r²SCAN+rVV10 on rescaled rev-vdW-DF2 geometries run on atomic carbon on the (0001) surface of ferromagnetic cobalt, carbon coverage of 2.1 nm⁻², most stable position (remark: the same calculation in rev-vdW-DF2 missed its lab check on pure metals) finished: C adsorption energy relative to gas-phase CH₄ − 2 H₂ (negative = exothermic) = 2.52 eV
HSE06-D3(BJ) on r²SCAN+rVV10 geometries run on single H₂O on free-standing 1L h-BN (one molecule) with a 13-atom vacancy of the three hexagons about one B, each of the 9 rim atoms bonded to one H (remark: r2SCAN+rVV10 missed its lab check on the few such cases measured) finished: physisorption energy (negative if bound) = -0.290 eV
rev-vdW-DF2 run on atomic H on the Si/Ti-terminated TiSi(210) surface, axes b < c < a, 1.0 H atoms/nm², most stable site (remark: this method missed its lab check on pure metals) finished: adsorption energy per H atom with respect to H₂ gas (negative when exothermic) = -0.25 eV
RPBE on rescaled rev-vdW-DF2 geometries run on adsorbed S atom on the Ta(110) surface, sulfur coverage of 1.6 nm⁻², most stable position (remark: the same calculation in rev-vdW-DF2 missed its lab check on pure metals) finished: energy change on adsorbing one sulfur atom from gaseous H₂S, leaving H₂ in the gas phase (negative if energy is released) = -3.02 eV
rev-vdW-DF2 run on adsorbed S atom on the Cu(100) surface, sulfur coverage of 1.7 nm⁻², most stable position (remark: this method missed its lab check on pure metals) finished: energy change on adsorbing one sulfur atom from gaseous H₂S, leaving H₂ in the gas phase (negative if energy is released) = -1.84 eV
RPBE on rescaled rev-vdW-DF2 geometries run on atomic S on the Si-terminated hexagonal MoSi2(10-11) surface, sulfur coverage of 1.4 nm⁻², most stable position (remark: the same calculation in rev-vdW-DF2 missed its lab check on pure metals) finished: energy change on adsorbing one sulfur atom from gaseous H₂S, leaving H₂ in the gas phase (negative if energy is released) = -1.15 eV
ωB97M-V//r²SCAN+rVV10 run on clean InSb(110), reaction P2(g) → P2* (adsorption of a growth species), 1.80 nm² cell (remark: not checked against measurements) finished: energy change on adsorption ΔE = -0.56 eV
rev-vdW-DF2 on r²SCAN+rVV10 geometries run on one Xe atom on free-standing monolayer h-BN with a triangular 16-atom hole (ten B and six N) whose 12 rim atoms are replaced by O, relaxed defect with distinct sides, one designated upper (remark: r2SCAN+rVV10 missed its lab check on the few such cases measured) finished: signed depth of the upper-side physisorption well (negative if bound) = -0.140 eV